Relaxed structures from a DFT study of an ordered monolayer of the carboxylic acid C9H18O2 (R-COOH → RCOO* + H*, R = octyl, H* on a surface anion) on bare rutile SnO2(110)

They can include metastable forms, forms that only their symmetry keeps from distorting, and reference structures, such as a clean host or a free molecule. Many lattices were held, and may come from another functional. Learned potentials proposed many of the starting structures, and made any amorphous part.

A slab (18 C, 36 H, 36 O and 16 Sn atoms), relaxed in rev-vdW-DF2 with the first 24 atoms held:
106
Lattice="5.2423 3.6658 0 -3.8451 5.4987 0 0 0 42" pbc="T T F"
O 0.697 4.582 1
O 3.318 6.415 1
Sn -0.614 3.666 2.164
Sn 2.007 5.498 2.164
O 0.594 1.937 2.285
O 3.216 3.77 2.285
O -1.823 5.394 2.286
O 0.799 7.226 2.286
Sn 2.619 1.833 2.57
Sn 5.24 3.666 2.57
O 0.697 4.582 3.616
O 3.318 6.415 3.616
O 2.619 1.833 4.556
O 5.24 3.666 4.556
Sn 0.696 4.582 5.634
Sn 3.317 6.415 5.634
O 0.139 2.589 5.745
O 2.76 4.421 5.745
O -1.367 4.743 5.744
O 1.254 6.576 5.744
Sn 1.308 0.917 5.898
Sn 3.93 2.749 5.898
O 2.619 1.833 7.166
O 5.24 3.666 7.166
O 0.713 4.577 7.773
O 3.317 6.399 7.77
Sn -0.61 3.661 9.077
Sn 2.013 5.494 9.119
O 0.563 1.975 9.19
O 3.193 3.812 9.21
O -1.788 5.342 9.153
O 0.835 7.178 9.185
Sn -1.224 7.324 9.237
Sn -3.837 5.491 9.265
O -1.911 2.779 10.447
O 0.671 4.574 10.448
O -3.791 5.471 11.334
O -1.225 7.278 11.275
O 2.784 4.406 12.382
Sn 0.727 4.567 12.526
Sn 3.317 6.399 12.523
O 1.265 6.56 12.486
Sn 0.069 8.216 12.618
O 0.128 2.595 12.663
O -1.327 4.699 12.749
Sn -2.496 6.419 12.663
O 2.62 1.869 13.946
O 1.414 9.118 13.931
O 1.167 4.71 14.641
O 3.048 6.037 14.648
H 0.017 0.279 14.89
C 2.201 5.23 15.19
H -1.209 6.885 15.317
O 0.459 0.742 16.305
O -1.125 6.427 16.277
H 3.314 4.04 16.491
C 2.52 4.806 16.606
H 0.797 3.524 16.778
C -2.26 5.983 16.774
H 3.018 5.649 17.115
C 1.356 4.239 17.409
H 0.658 5.058 17.648
H -1.471 4.245 17.651
H 1.271 7.693 17.866
C -2.093 5.097 17.98
H 2.493 2.711 18.439
C 1.854 8.268 18.61
C 1.803 3.538 18.695
H -1.472 5.637 18.718
H 0.003 2.353 18.837
H 5.067 3.63 18.893
H 2.388 4.236 19.327
C 0.617 2.999 19.498
H 2.769 6.541 19.541
H -0.036 3.843 19.788
C 2.144 7.405 19.838
H 0.301 6.278 19.868
H 1.636 1.354 20.476
H -2.481 4.323 20.55
C 0.898 6.903 20.561
C 0.998 2.215 20.753
H 0.254 7.764 20.826
H 4.386 4.771 20.872
H 1.623 2.852 21.41
C -0.214 1.713 21.54
H 1.864 5.239 21.55
C 1.225 6.101 21.82
H -0.835 2.575 21.85
H -0.624 4.982 21.896
H -3.058 5.53 22.452
H 1.836 6.729 22.499
C -0.009 5.608 22.572
C 0.156 0.881 22.769
H -0.641 6.474 22.843
H 3.542 3.408 22.884
H 0.788 1.49 23.444
C 4.185 4.025 23.536
H 0.939 3.935 23.561
C 0.321 4.81 23.834
H -1.568 3.723 23.949
H 3.567 4.853 23.92
H 4.484 3.402 24.394
H 0.95 5.431 24.5
C -0.924 4.347 24.591
H -1.527 5.207 24.926
H -0.662 3.753 25.48

A slab (18 C, 36 H, 36 O and 16 Sn atoms), relaxed in rev-vdW-DF2 with the first 24 atoms held:
106
Lattice="-6.4663 3.6658 0 -5.2423 -3.6658 0 0 0 42" pbc="T T F"
O -7.167 -0.917 1
O -4.546 0.916 1
Sn -5.856 0 2.164
Sn -3.235 1.833 2.164
O -4.648 -1.729 2.285
O -9.686 -0.105 2.286
O -2.027 0.104 2.285
O -7.065 1.728 2.286
Sn -2.623 -1.833 2.57
Sn -0.002 0 2.57
O -7.167 -0.917 3.616
O -4.546 0.916 3.616
O -2.624 -1.833 4.556
O -0.003 0 4.556
Sn -7.167 -0.917 5.634
Sn -4.546 0.916 5.634
O -5.103 -1.077 5.745
O -9.231 -0.756 5.744
O -2.482 0.756 5.745
O -6.61 1.077 5.744
Sn -3.934 -2.749 5.898
Sn -1.313 -0.916 5.898
O -2.623 -1.833 7.166
O -0.002 0 7.166
O -7.154 -0.925 7.773
O -4.549 0.91 7.776
Sn -5.855 -0.007 9.119
Sn -3.231 1.832 9.086
O -4.674 -1.685 9.201
O -9.649 -0.148 9.182
O -2.058 0.143 9.2
O -7.033 1.673 9.169
Sn -6.465 3.658 9.239
Sn -9.084 1.829 9.261
O -4.537 0.944 10.449
O -7.187 -0.927 10.46
O -9.065 1.811 11.333
O -6.454 3.613 11.276
O -5.08 -1.095 12.401
Sn -4.548 0.898 12.519
O -6.611 1.054 12.519
Sn -7.123 -0.941 12.551
Sn -10.409 0.872 12.614
O -9.179 -0.799 12.732
O -2.494 0.756 12.669
Sn -7.76 2.742 12.666
O -5.248 -3.654 13.914
O -2.69 -1.815 13.961
O -4.807 0.618 14.632
O -6.669 -0.735 14.699
H -9.13 1.397 14.869
C -5.684 -0.105 15.23
H -6.34 3.527 15.278
O -9.462 0.651 16.248
O -6.29 3.372 16.345
C -5.536 -0.202 16.74
H -3.389 -0.499 16.767
C -10.398 0.108 16.867
H -5.853 -1.219 17.033
H -3.878 1.177 16.985
H -6.298 0.487 17.156
C -4.135 0.141 17.269
H -8.197 -0.48 18.426
C -10.316 -0.129 18.355
H -5.397 2.501 18.553
H -8.653 1.193 18.699
H -4.623 -3.16 18.826
H -1.869 -0.389 18.795
C -4.008 -0.037 18.788
C -8.943 0.155 18.937
H -4.291 -1.071 19.063
H -2.316 1.29 19.083
C -2.599 0.249 19.328
H -4.738 0.612 19.311
C -8.882 -0.073 20.441
H -6.762 -0.472 20.491
H -9.192 -1.108 20.678
H -7.184 1.22 20.74
C -2.476 0.031 20.841
H -9.616 0.582 20.946
H -6.814 3.283 20.921
C -7.489 0.189 21.001
H -2.776 -1.006 21.085
H -5.997 -2.348 21.153
C -1.077 0.29 21.41
H -3.204 0.678 21.366
C -7.38 0 22.511
H -5.266 -0.448 22.572
H -5.642 1.268 22.691
H -7.689 -1.027 22.779
C -0.995 0.101 22.928
C -5.971 0.269 23.035
H -8.099 0.671 23.018
H -10.571 -0.354 23.069
H -1.329 -0.921 23.182
H -4.491 -2.304 23.295
H -1.716 0.778 23.419
C -4.842 -3.327 23.505
H -3.722 -0.273 24.638
H -11.292 0.198 24.598
C -5.85 0.196 24.556
H -4.085 1.466 24.737
H -6.185 -0.799 24.903
H -6.547 0.927 25.008
C -4.429 0.465 25.051
H -4.363 0.418 26.148

A slab (18 C, 36 H, 36 O and 16 Sn atoms), relaxed in rev-vdW-DF2 with the first 24 atoms held:
106
Lattice="-6.4663 3.6658 0 -5.2423 -3.6658 0 0 0 42" pbc="T T F"
O -7.167 -0.917 1
O -4.546 0.916 1
Sn -5.856 0 2.164
Sn -3.235 1.833 2.164
O -4.648 -1.729 2.285
O -9.686 -0.105 2.286
O -2.027 0.104 2.285
O -7.065 1.728 2.286
Sn -2.623 -1.833 2.57
Sn -0.002 0 2.57
O -7.167 -0.917 3.616
O -4.546 0.916 3.616
O -2.624 -1.833 4.556
O -0.003 0 4.556
Sn -7.167 -0.917 5.634
Sn -4.546 0.916 5.634
O -5.103 -1.077 5.745
O -9.231 -0.756 5.744
O -2.482 0.756 5.745
O -6.61 1.077 5.744
Sn -3.934 -2.749 5.898
Sn -1.313 -0.916 5.898
O -2.623 -1.833 7.166
O -0.002 0 7.166
O -7.135 -0.959 7.787
O -4.515 0.874 7.787
O -9.639 -0.17 9.12
Sn -5.84 -0.021 9.121
O -7.02 1.662 9.121
Sn -3.217 1.811 9.122
Sn -9.066 1.8 9.238
Sn -6.444 3.632 9.24
O -4.661 -1.708 9.262
O -2.039 0.123 9.259
O -7.197 -0.869 10.474
O -4.579 0.968 10.472
O -8.967 1.648 11.297
O -6.34 3.481 11.295
O -2.431 0.69 12.332
O -5.047 -1.137 12.355
Sn -7.104 -0.99 12.568
Sn -10.358 0.85 12.603
Sn -4.488 0.852 12.562
Sn -7.74 2.674 12.601
O -9.166 -0.822 12.799
O -6.555 1 12.778
O -5.291 -3.625 13.944
O -2.667 -1.787 13.973
H -5.87 -2.859 14.347
H -3.193 -1.03 14.42
O -6.767 -1.658 14.55
O -4.158 0.321 14.556
H -9.311 -0.713 15.495
H -5.663 2.212 15.522
C -6.631 -1.046 15.76
C -4.069 0.862 15.803
O -6.923 0.127 15.928
C -4.693 2.217 16.036
H -6.318 -3.028 16.494
H -4.957 -1.901 16.668
O -3.491 0.196 16.654
C -6.053 -2.001 16.788
H -9.781 1.109 17.314
C -4.845 2.619 17.519
H -8.327 0.203 17.637
H -5.922 2.679 17.762
C -9.392 0.261 17.906
H -4.442 1.807 18.146
C -6.422 -1.78 18.261
H -7.518 -1.766 18.372
H -6.224 0.361 18.443
H -4.715 -0.522 18.628
H -6.083 -2.683 18.8
C -5.787 -0.545 18.894
H -2.728 -0.946 19.263
C -9.501 0.578 19.397
H -7.71 1.784 19.434
H -10.564 0.662 19.697
C -8.755 1.854 19.793
H -9.095 -0.275 19.976
C -5.913 -0.47 20.416
H -5.69 1.676 20.537
H -4.171 0.787 20.607
H -6.978 -0.47 20.716
H -5.467 -1.375 20.871
C -5.217 0.775 20.97
H -2.046 0.594 21.187
C -2.282 -1.55 21.299
H -0.525 -0.294 21.263
H -3.323 -1.504 21.674
C -1.55 -0.263 21.679
H -8.28 1.258 21.819
C -5.213 0.894 22.494
H -8.71 -1.5 22.575
H -10.239 -0.621 22.55
H -4.729 0.001 22.934
H -6.254 0.889 22.872
C -4.497 2.157 22.981
C -1.481 -0.022 23.186
H -6.201 -2.747 23.426
H -2.49 0.034 23.624
H -7.413 2.825 23.693
C -4.447 2.286 24.502
H -9.17 -0.459 24.811
H -5.461 2.314 24.934
H -3.917 1.434 24.958

A slab (18 C, 36 H, 52 O and 24 Sn atoms), relaxed in rev-vdW-DF2 with the first 36 atoms held:
130
Lattice="-9.0874 1.8329 0 1.2239 -7.3316 0 0 0 42" pbc="T T F"
O -0.701 -4.583 1
O -7.167 -0.917 1
O -4.546 0.916 1
Sn -2.011 -5.499 2.164
Sn 0.61 -3.666 2.164
Sn -5.856 0 2.164
O -5.841 -5.604 2.286
O -3.22 -3.771 2.286
O -7.269 -3.562 2.285
O -0.599 -1.938 2.286
O -4.648 -1.729 2.285
O -2.027 0.104 2.285
Sn -5.245 -3.666 2.57
Sn -2.623 -1.833 2.57
Sn -0.002 0 2.57
O -0.701 -4.583 3.616
O -7.167 -0.917 3.616
O -4.546 0.916 3.616
O -5.245 -3.666 4.556
O -2.624 -1.833 4.556
O -0.003 0 4.556
Sn -0.701 -4.582 5.634
Sn -7.167 -0.917 5.634
Sn -4.546 0.916 5.634
O -1.258 -6.576 5.745
O -2.765 -4.422 5.744
O -7.725 -2.91 5.745
O -0.144 -2.589 5.744
O -5.103 -1.077 5.745
O -6.61 1.077 5.744
Sn -6.555 -4.582 5.898
Sn -3.934 -2.749 5.898
Sn -1.313 -0.916 5.898
O -5.245 -3.666 7.166
O -2.623 -1.833 7.166
O -0.002 0 7.166
O -3.337 -6.398 7.77
O -0.712 -4.565 7.77
O -7.182 -0.894 7.776
Sn -2.02 -5.493 9.098
Sn 0.602 -3.653 9.091
O -4.694 -1.678 9.138
Sn -5.863 0.008 9.096
O -5.819 -5.637 9.243
O -3.199 -3.814 9.198
O -7.306 -3.506 9.189
O -0.57 -1.969 9.209
Sn -2.636 -1.822 9.239
O -2.062 0.163 9.152
Sn 1.208 -7.317 9.26
Sn -5.25 -3.651 9.263
O -0.682 -4.589 10.432
O -4.544 0.885 10.442
O -7.153 -0.934 10.463
O 1.187 -7.3 11.337
O -5.3 -3.542 11.336
O -2.689 -1.768 11.262
O -2.814 -4.392 12.386
O -1.258 -6.541 12.491
Sn -3.316 -6.382 12.52
Sn -0.755 -4.55 12.499
O -0.159 -2.59 12.496
Sn -7.189 -0.885 12.532
Sn -6.573 -4.543 12.617
O -6.598 1.124 12.566
Sn -3.919 -2.684 12.688
O -5.149 -1.007 12.742
Sn -1.377 -0.926 12.655
O -7.783 -2.879 12.752
O -5.267 -3.659 14.003
O -2.608 -1.832 13.951
O -9.049 1.781 14.015
H -8.54 1.043 14.457
O -3.028 -6.03 14.644
O -1.116 -4.735 14.614
O -7.501 -0.503 14.603
H -5.751 -3.039 14.665
C -2.119 -5.304 15.186
C -7.278 -1.207 15.689
O -6.559 -2.223 15.755
H -2.319 -2.897 16.14
H -7.103 1.31 16.443
H -3.901 -3.593 16.49
H 0.046 -2.317 16.615
C -2.259 -5.007 16.655
C -2.847 -3.589 16.82
C -7.983 -0.633 16.899
H -2.9 -5.765 17.131
H -1.253 -5.044 17.109
C -7.378 0.716 17.334
H -0.148 -0.058 17.595
H -7.945 -1.363 17.72
H -2.601 -0.993 17.715
H -6.122 -3.907 17.887
H -6.435 0.529 17.882
H -4.248 -1.531 18.068
C -8.34 1.529 18.2
C -2.748 -3.082 18.255
C -3.197 -1.627 18.402
H -1.699 -3.171 18.601
C -6.497 -4.512 18.734
H 0.748 -5.233 18.906
H -3.347 -3.725 18.927
H -8.698 0.912 19.046
H -6.375 -1.828 19.325
H -1.597 -6.346 19.353
H -5.617 -4.759 19.361
C -7.481 -3.674 19.551
H -4.493 0.498 19.665
C -3.054 -1.111 19.834
C -3.449 0.354 20.009
C -6.861 -2.406 20.136
H 0.4 -3.084 20.162
H -2.004 -1.244 20.164
H -7.903 -4.289 20.37
H -3.666 -1.739 20.51
H -6.772 0.357 20.618
H -6.048 -2.684 20.835
C -7.869 -1.513 20.861
H -1.91 -4.357 21.012
H -3.576 -4.887 21.335
C -7.243 -0.236 21.42
C -2.098 -6.487 21.452
C -2.523 -5.03 21.633
H -8.344 -2.086 21.678
H -1.05 -6.612 21.783
H -7.992 0.404 21.914
H -3.928 0.195 22.11
H -6.461 -0.47 22.16
H -2.426 -4.705 22.68

A slab (18 C, 36 H, 52 O and 24 Sn atoms), relaxed in rev-vdW-DF2 with the first 36 atoms held:
130
Lattice="-9.0874 1.8329 0 1.2239 -7.3316 0 0 0 42" pbc="T T F"
O -0.701 -4.583 1
O -7.167 -0.917 1
O -4.546 0.916 1
Sn -2.011 -5.499 2.164
Sn 0.61 -3.666 2.164
Sn -5.856 0 2.164
O -5.841 -5.604 2.286
O -3.22 -3.771 2.286
O -7.269 -3.562 2.285
O -0.599 -1.938 2.286
O -4.648 -1.729 2.285
O -2.027 0.104 2.285
Sn -5.245 -3.666 2.57
Sn -2.623 -1.833 2.57
Sn -0.002 0 2.57
O -0.701 -4.583 3.616
O -7.167 -0.917 3.616
O -4.546 0.916 3.616
O -5.245 -3.666 4.556
O -2.624 -1.833 4.556
O -0.003 0 4.556
Sn -0.701 -4.582 5.634
Sn -7.167 -0.917 5.634
Sn -4.546 0.916 5.634
O -1.258 -6.576 5.745
O -2.765 -4.422 5.744
O -7.725 -2.91 5.745
O -0.144 -2.589 5.744
O -5.103 -1.077 5.745
O -6.61 1.077 5.744
Sn -6.555 -4.582 5.898
Sn -3.934 -2.749 5.898
Sn -1.313 -0.916 5.898
O -5.245 -3.666 7.166
O -2.623 -1.833 7.166
O -0.002 0 7.166
O -3.336 -6.402 7.768
O -0.707 -4.566 7.768
O -7.181 -0.898 7.776
Sn -2.016 -5.493 9.091
Sn 0.606 -3.654 9.096
O -4.693 -1.679 9.141
Sn -5.865 0.004 9.096
O -5.817 -5.64 9.236
O -3.196 -3.816 9.191
O -7.305 -3.509 9.191
O -0.569 -1.971 9.204
Sn -2.634 -1.823 9.239
O -2.061 0.161 9.153
Sn 1.21 -7.32 9.259
Sn -5.248 -3.654 9.261
O -0.682 -4.584 10.433
O -4.543 0.885 10.432
O -7.157 -0.933 10.472
O 1.195 -7.314 11.333
O -5.29 -3.551 11.328
O -2.676 -1.786 11.263
O -2.803 -4.405 12.399
O -1.251 -6.551 12.456
Sn -3.313 -6.394 12.501
Sn -0.75 -4.56 12.501
O -0.153 -2.601 12.541
Sn -6.564 -4.548 12.608
Sn -7.188 -0.888 12.551
O -6.593 1.116 12.55
Sn -3.909 -2.697 12.691
O -5.147 -1.02 12.728
Sn -1.373 -0.934 12.655
O -7.776 -2.884 12.758
O -5.24 -3.696 13.989
O -2.609 -1.831 13.957
O -9.052 1.79 14.003
H -8.54 1.074 14.474
O -2.99 -6.145 14.622
O -1.094 -4.83 14.616
H -5.674 -3.027 14.646
O -7.447 -0.448 14.649
C -1.992 -5.555 15.175
O -6.178 -2.026 15.675
C -6.863 -0.983 15.691
H -5.63 -5.542 16.401
H -2.902 -3.173 16.618
H -8.54 1.253 16.552
H -1.049 -6.566 16.737
C -1.827 -5.78 16.658
H -0.552 -4.062 16.919
H -2.762 -6.21 17.049
C -7.075 -0.284 17.018
C -7.538 1.171 17.013
C -1.408 -4.532 17.433
C -2.543 -3.522 17.606
H -7.8 -0.908 17.575
H -6.125 -0.389 17.572
H -1.385 -1.714 17.884
H -6.138 -3.509 18.005
H -3.807 -1.048 18.021
H -7.819 -4.041 18.06
H -3.402 -4.025 18.094
C -6.387 -5.62 18.443
H -1.049 -4.844 18.43
C -2.115 -2.323 18.455
C -6.836 -4.165 18.558
H -5.394 -5.728 18.922
C -3.275 -1.438 18.909
H -8.296 1.071 19.032
H -2.052 0.314 19.278
H -3.228 -6.269 19.352
H -1.575 -2.688 19.351
H -4.01 -2.059 19.458
H -8.311 -2.078 19.669
H -6.611 -1.6 19.721
C -2.823 -0.283 19.805
C -6.942 -3.718 20.019
C -7.358 -2.259 20.203
C -3.963 0.636 20.247
H -7.663 -4.372 20.547
H -5.965 -3.881 20.519
H -1.517 -4.938 20.684
H -2.32 -0.696 20.702
H -4.738 0.032 20.755
C -2.285 -5.564 21.169
H 0.171 -2.038 21.331
H -3.124 -4.907 21.449
H -7.213 0.295 21.395
C -7.522 -1.85 21.667
C -7.953 -0.393 21.835
H -1.846 -5.962 22.099
H -8.262 -2.516 22.148
H -6.568 -2.021 22.2
H -8.073 -0.124 22.896

A slab (18 C, 36 H, 52 O and 24 Sn atoms), relaxed in rev-vdW-DF2 with the first 36 atoms held:
130
Lattice="7.8635 5.4987 0 -3.8451 5.4987 0 0 0 42" pbc="T T F"
O 0.697 4.582 1
O 3.318 6.415 1
O 5.939 8.248 1
Sn -0.614 3.666 2.164
Sn 2.007 5.498 2.164
Sn 4.628 7.331 2.164
O 0.594 1.937 2.285
O 3.216 3.77 2.285
O -1.823 5.394 2.286
O 5.837 5.603 2.285
O 0.799 7.226 2.286
O 3.42 9.059 2.286
Sn 2.619 1.833 2.57
Sn 5.24 3.666 2.57
Sn 7.861 5.499 2.57
O 0.697 4.582 3.616
O 3.318 6.415 3.616
O 5.939 8.248 3.616
O 2.619 1.833 4.556
O 5.24 3.666 4.556
O 7.861 5.499 4.556
Sn 0.696 4.582 5.634
Sn 3.317 6.415 5.634
Sn 5.939 8.248 5.634
O 0.139 2.589 5.745
O 2.76 4.421 5.745
O -1.367 4.743 5.744
O 5.381 6.254 5.745
O 1.254 6.576 5.744
O 3.875 8.409 5.744
Sn 1.308 0.917 5.898
Sn 3.929 2.749 5.898
Sn 6.551 4.582 5.898
O 2.619 1.833 7.166
O 5.24 3.666 7.166
O 7.861 5.499 7.166
O 0.701 4.585 7.766
O 3.317 6.415 7.776
O 5.935 8.246 7.769
Sn -0.617 3.664 9.088
Sn 2.015 5.502 9.09
Sn 4.626 7.326 9.106
O 0.566 1.985 9.181
O 3.192 3.815 9.215
O -1.787 5.35 9.182
Sn 7.857 5.496 9.243
O 5.797 5.645 9.16
O 0.832 7.186 9.22
O 3.45 9.005 9.168
Sn 2.618 1.832 9.253
Sn 1.404 9.167 9.264
O 0.713 4.588 10.418
O 5.937 8.23 10.438
O 3.311 6.413 10.48
O 2.617 1.832 11.325
O 7.826 5.476 11.266
O 1.437 9.191 11.337
O -1.362 4.734 12.393
O 0.166 2.588 12.459
Sn -1.902 2.744 12.516
Sn 0.681 4.568 12.471
Sn 3.945 2.76 12.59
O 2.729 4.412 12.632
O 5.381 6.269 12.625
Sn -2.579 6.366 12.623
Sn 3.324 6.41 12.572
O 1.25 6.541 12.67
O 3.91 8.384 12.666
Sn 2.759 10.106 12.741
O -3.794 5.512 13.969
O -1.204 7.319 13.991
O 1.373 9.133 13.979
O -1.524 2.989 14.641
O 0.273 4.437 14.609
H -0.74 6.701 14.598
O 3.451 6.241 14.66
H 1.683 8.446 14.719
C -0.572 3.643 15.187
C 2.798 6.584 15.721
O 1.91 7.476 15.79
H 5.017 5.02 16.14
H 1.619 2.636 16.166
H 0.39 1.385 16.423
C -0.337 3.423 16.656
C 0.766 2.352 16.808
H 2.619 4.841 16.892
C 3.177 5.797 16.959
H -1.271 3.098 17.141
H 0.001 4.369 17.108
C 4.675 5.496 17.073
H 5.234 6.448 17.159
H 2.998 9.296 17.493
H -0.681 6.879 17.685
H 2.797 6.334 17.844
H 4.439 3.641 18.148
H -1.905 5.669 18.122
C 1.248 2.215 18.249
C 4.99 4.595 18.264
C -1.5 6.661 18.402
C 2.635 9.785 18.416
H 7.048 5.233 18.511
H 1.631 3.193 18.599
H 0.399 1.965 18.913
H 4.768 8.035 18.883
H 4.615 5.059 19.198
H 0.955 5.71 19.232
H 2.334 7.959 19.53
C 2.924 8.893 19.623
H -0.253 4.547 19.796
C -0.923 6.606 19.817
C 4.4 8.538 19.8
H 4.994 9.468 19.897
C 0.167 5.552 19.995
H -0.513 7.601 20.078
H 6.496 6.711 20.282
H -1.74 6.415 20.54
H 2.557 9.39 20.543
H 2.675 4.601 20.804
H 4.048 6.724 20.919
C 4.662 7.64 21.01
C 6.132 7.255 21.17
H -1.098 2.651 21.294
C 0.807 5.571 21.384
H 1.452 3.486 21.45
C 1.879 4.496 21.562
H 1.244 6.57 21.566
H 4.309 8.152 21.924
H 6.292 6.608 22.046
H 0.019 5.439 22.149
H 2.354 4.553 22.554

A slab (9 C, 18 H, 34 O and 16 Sn atoms), relaxed in rev-vdW-DF2 with the first 24 atoms held:
77
Lattice="5.2423 3.6658 0 -3.8451 5.4987 0 0 0 42" pbc="T T F"
O 0.697 4.582 1
O 3.318 6.415 1
Sn -0.614 3.666 2.164
Sn 2.007 5.498 2.164
O 0.594 1.937 2.285
O 3.216 3.77 2.285
O -1.823 5.394 2.286
O 0.799 7.226 2.286
Sn 2.619 1.833 2.57
Sn 5.24 3.666 2.57
O 0.697 4.582 3.616
O 3.318 6.415 3.616
O 2.619 1.833 4.556
O 5.24 3.666 4.556
Sn 0.696 4.582 5.634
Sn 3.317 6.415 5.634
O 0.139 2.589 5.745
O 2.76 4.421 5.745
O -1.367 4.743 5.744
O 1.254 6.576 5.744
Sn 1.308 0.917 5.898
Sn 3.93 2.749 5.898
O 2.619 1.833 7.166
O 5.24 3.666 7.166
O -1.906 2.744 7.765
O 0.694 4.564 7.771
Sn -0.609 3.658 9.113
Sn 2.013 5.494 9.064
O 0.842 7.178 9.146
O 0.564 1.972 9.216
O 3.191 3.814 9.189
O -1.792 5.337 9.191
Sn -1.215 7.323 9.237
Sn 1.397 9.153 9.279
O 0.713 4.614 10.444
O 3.289 6.405 10.432
O -1.16 7.305 11.264
O 1.385 9.102 11.37
O 0.155 2.577 12.368
Sn -1.894 2.736 12.494
Sn 0.701 4.567 12.513
O -1.37 4.717 12.495
Sn -2.492 6.428 12.621
O 2.762 4.44 12.695
Sn 0.052 8.194 12.712
O 1.308 6.54 12.756
O 2.578 1.816 13.949
O 0.01 0.022 14.046
H -0.446 0.681 14.615
O -1.403 2.826 14.641
O 0.374 4.291 14.618
C -0.516 3.583 15.196
H 2.015 2.578 16.237
C -0.554 3.659 16.704
H -1.305 4.444 16.927
H 1.201 4.895 16.871
H -0.974 2.714 17.085
H 0.576 7.203 17.211
C 1.801 2.854 17.287
C 0.785 3.994 17.351
H 3.6 4.048 17.459
H 1.367 1.956 17.772
C 3.097 3.227 18.008
C 0.225 7.565 18.196
H 0.603 4.253 18.408
H 2.643 6.242 18.527
H -3.208 5.033 18.569
H -0.319 6.719 18.66
H 2.846 3.639 19.005
C 1.419 7.931 19.079
C 2.296 6.737 19.45
H -1.142 4.234 19.838
H 1.679 5.986 19.978
H 1.049 8.409 20.007
C -1.749 3.45 20.32
H -1.092 2.586 20.508
H -2.076 3.843 21.296

A slab (9 C, 18 H, 34 O and 16 Sn atoms), relaxed in rev-vdW-DF2 with the first 24 atoms held:
77
Lattice="5.2423 3.6658 0 -3.8451 5.4987 0 0 0 42" pbc="T T F"
O 0.697 4.582 1
O 3.318 6.415 1
Sn -0.614 3.666 2.164
Sn 2.007 5.498 2.164
O 0.594 1.937 2.285
O 3.216 3.77 2.285
O -1.823 5.394 2.286
O 0.799 7.226 2.286
Sn 2.619 1.833 2.57
Sn 5.24 3.666 2.57
O 0.697 4.582 3.616
O 3.318 6.415 3.616
O 2.619 1.833 4.556
O 5.24 3.666 4.556
Sn 0.696 4.582 5.634
Sn 3.317 6.415 5.634
O 0.139 2.589 5.745
O 2.76 4.421 5.745
O -1.367 4.743 5.744
O 1.254 6.576 5.744
Sn 1.308 0.917 5.898
Sn 3.93 2.749 5.898
O 2.619 1.833 7.166
O 5.24 3.666 7.166
O -1.919 2.762 7.77
O 0.681 4.581 7.765
Sn -0.615 3.667 9.113
Sn 2.006 5.498 9.064
O 0.569 1.988 9.196
Sn 5.235 3.667 9.238
O 3.177 3.814 9.154
O -1.787 5.354 9.214
O 0.828 7.177 9.183
Sn 2.623 1.839 9.281
O 0.727 4.589 10.429
O 3.302 6.382 10.446
O 5.19 3.669 11.264
O 2.641 1.878 11.372
O -1.369 4.741 12.388
O 0.151 2.598 12.473
Sn -1.917 2.754 12.521
Sn 0.681 4.579 12.488
Sn -2.573 6.387 12.622
Sn 3.975 2.789 12.713
O 2.722 4.444 12.747
O 1.265 6.542 12.706
O -3.799 5.507 13.951
O -1.231 7.302 14.046
O -1.552 2.997 14.641
O 0.244 4.441 14.621
H -0.777 6.643 14.616
C -0.604 3.65 15.191
H 3.554 4.589 16.213
C -0.417 3.505 16.679
H 0.581 3.041 16.797
H 2.65 2.299 17.141
H -0.31 4.526 17.081
C 3.843 4.858 17.243
H 2.761 6.74 17.166
H -0.35 0.858 17.363
C -1.473 2.709 17.438
H -2.121 5.613 18.133
C 2.987 2.607 18.152
H 1.919 4.488 18.151
H 0.185 7.746 18.246
C 2.962 4.131 18.257
H -1.34 2.931 18.513
H 1.081 2.328 19.142
C -1.765 5.913 19.137
C 2.116 1.939 19.218
H -0.734 5.52 19.232
H 3.271 4.422 19.28
H 0.152 0.151 20.118
H -2.683 4.185 20.124
H 2.476 2.243 20.22
C -2.657 5.283 20.206
H -2.301 5.537 21.218

A slab (9 C, 18 H, 34 O and 16 Sn atoms), relaxed in rev-vdW-DF2 with the first 24 atoms held:
77
Lattice="-6.4663 3.6658 0 -5.2423 -3.6658 0 0 0 42" pbc="T T F"
O -7.167 -0.917 1
O -4.546 0.916 1
Sn -5.856 0 2.164
Sn -3.235 1.833 2.164
O -4.648 -1.729 2.285
O -9.686 -0.105 2.286
O -2.027 0.104 2.285
O -7.065 1.728 2.286
Sn -2.623 -1.833 2.57
Sn -0.002 0 2.57
O -7.167 -0.917 3.616
O -4.546 0.916 3.616
O -2.624 -1.833 4.556
O -0.003 0 4.556
Sn -7.167 -0.917 5.634
Sn -4.546 0.916 5.634
O -5.103 -1.077 5.745
O -9.231 -0.756 5.744
O -2.482 0.756 5.745
O -6.61 1.077 5.744
Sn -3.934 -2.749 5.898
Sn -1.313 -0.916 5.898
O -2.623 -1.833 7.166
O -0.002 0 7.166
O -7.182 -0.907 7.769
O -4.538 0.917 7.77
Sn -8.478 -1.83 9.109
Sn -5.857 0.001 9.073
Sn -2.624 -1.83 9.238
O -4.685 -1.686 9.178
O -9.66 -0.155 9.193
O -2.055 0.159 9.179
O -7.027 1.691 9.199
Sn -5.247 -3.661 9.281
O -7.148 -0.901 10.442
O -4.553 0.886 10.441
O -2.636 -1.814 11.266
O -5.262 -3.642 11.37
O -9.246 -0.757 12.418
Sn -7.197 -0.897 12.512
O -2.466 0.768 12.492
Sn -4.518 0.906 12.506
Sn -3.902 -2.714 12.67
O -5.148 -1.057 12.722
O -6.567 1.062 12.694
Sn -7.817 2.718 12.667
O -9.084 1.823 13.952
O -6.462 3.649 14.049
O -7.532 -1.18 14.646
O -4.257 1.284 14.636
H -6.022 2.988 14.626
C -3.226 1.82 15.201
H -5.516 -1.803 16.211
C -3.153 1.616 16.695
H -3.106 0.52 16.834
H -3.049 -1.731 17.118
H -7.237 -0.287 17.137
H -4.137 1.918 17.099
C -5.867 -1.96 17.246
H -5.919 -3.056 17.399
C -7.26 -1.35 17.43
C -3.446 -1.898 18.14
H -4.857 -0.257 18.102
H -7.138 2.027 18.109
C -4.873 -1.355 18.239
H -9.929 0.669 18.282
H -7.509 -1.371 18.508
H -2.512 -0.167 19.051
C -7.542 1.885 19.13
C -2.514 -1.267 19.18
H -5.247 -1.516 19.269
H -7.541 0.796 19.307
H -0.126 -0.014 19.993
H -5.592 2.182 20.08
C -6.624 2.562 20.148
H -2.927 -1.448 20.191
H -6.977 2.384 21.177
